Simulation summary

Mg2Ge4TeS2Se3 in Cm by DFT-LDA (remark: doubtful: it includes the strain energy of another functional's geometry) → E$_{mix}$ (ref. Mg$_2$Ge$_4$S$_3$Se$_3$ and Mg$_2$Ge$_4$Te$_3$Se$_3$, both Cm) 6.597 meV per atom